Computed values

gas-phase formation of Hf(CH3)Cl3 and In(CH3)2Cl from HfCl4 and In(CH3)3 via ligand exchange by r2SCAN-D4//ωB97X-D3(BJ) (remark: not checked against measurements) → enthalpy change of the reaction at 298 K 19.4 kJ mol⁻¹